First-principles data

orthorhombic BaB$_2$Se$_6$ (space group Cmce); r2SCAN; energy of the next band above the CBM at the same k-point, relative to the CBM 0.33 eV; minimum splitting between the top two valence bands near the VBM 0.32 eV; effective hole mass m$_h$* along the direction of smallest mass 0.51 m0; hole effective mass in the heaviest direction 1.38 m0; abs(E$_v$↑ − E$_v$↓) 0.00 eV; vertical energy spacing from the valence band edge to the next band below 0.44 eV
cubic SrZrO3 (space group Pm-3m); r2SCAN+rVV10; energy of the next band above the CBM at the same k-point, relative to the CBM 0.00 eV; minimum splitting between the top two valence bands near the VBM 0.00 eV; effective hole mass m$_h$* along the direction of smallest mass 1.93 m0; hole effective mass in the heaviest direction 1.93 m0; abs(E$_v$↑ − E$_v$↓) 0.00 eV; vertical energy spacing from the valence band edge to the next band below 0.00 eV
orthorhombic GaCd$_2$AgS$_4$ (space group Pmn2$_1$); r2SCAN+rVV10; energy of the next band above the CBM at the same k-point, relative to the CBM 1.48 eV; minimum splitting between the top two valence bands near the VBM 0.02 eV; effective hole mass m$_h$* along the direction of smallest mass 0.57 m0; hole effective mass in the heaviest direction 2.08 m0; abs(E$_v$↑ − E$_v$↓) 0.00 eV; vertical energy spacing from the valence band edge to the next band below 0.10 eV
Li4Hf3S8 (space group R-3m); r2SCAN+rVV10; energy of the next band above the CBM at the same k-point, relative to the CBM 0.00 eV; minimum splitting between the top two valence bands near the VBM 0.41 eV; effective hole mass m$_h$* along the direction of smallest mass 1.05 m0; hole effective mass in the heaviest direction 1.15 m0; abs(E$_v$↑ − E$_v$↓) 0.00 eV; vertical energy spacing from the valence band edge to the next band below 0.76 eV